DFT results

We ran DFT-PBE on MgHgGeSe4 (space group C2) and found that its average bond length from Mg to its 4 closest atoms is 2.614 Å. When Mg2ZnCd3O6 (space group Cm) is calculated with DFT-PBEsol, the average bond length from Mg to its 4 closest atoms is 1.985 Å and the average bond length from Cd to its 4 closest atoms is 2.202 Å.